{"compound": "MgZn2CdSSeTe2", "space_group": "P1", "method": "DFT-PBEsol", "ΔE_mix vs. P-4 Zn2Cd2SSeTe2 and P-4 Mg2Zn2SSeTe2 [meV atom⁻¹]": -0.621, "hole eff. mass (directional harmonic avg.) [m_0]": 0.299}
{"compound": "Mg3Zn4CdS2Se2Te4", "space_group": "P1", "method": "MN15", "remark": "doubtful: it includes the strain energy of another functional's geometry", "ΔE_mix vs. P-4 Zn2Cd2SSeTe2 and P-4 Mg2Zn2SSeTe2 [meV atom⁻¹]": -1.034}